DFT results

1. zinc blende BeSe: GGA-PBEsol lattice constant a 5.142 Å [experiment: a = 5.139 Å (sphalerite, 298 K)]
2. LaSn2 in Cmmm, #65, (100) face, d_slab = 9.1 Å: GGA-PBEsol density of states within about 0.2 eV of the Fermi level 0.352 states/eV per atom
3. Ta2W3Ge2Si8 in Fmm2, #42, Ga-for-Ge substitution, 25% Ga doping: r2SCAN+rVV10 density of states within about 0.4 eV of the Fermi level 0.242 states/eV per atom
4. Ga3PAs2 in Imm2, (010) surface, 11.8 Å film: RPBE+D3 ionization potential 4.93 eV
5. Pd2GeSi in Pmn2_1, #31: PET-OMAD-S (machine-learned potential) volume 15.2 Å³/atom
6. h-MgO in P6_3/mmc, #194, (0001) face, d_slab = 12.7 Å: GGA-PBEsol ionization potential 5.57 eV [experiment: MgO (Fm-3m): ionisation energy = 6.7 eV (MIES)]
7. Hf2Zr3CN4 in R-3m, Ta substituting for Zr (site 1 of 2), 16.7% Ta: GGA-PBEsol density of states within about 0.4 eV of the Fermi level 0.295 states/eV per atom
8. CsCl-type CsBr, (110) face, d_slab = 12.0 Å: HSE06@PBE electron affinity 1.01 eV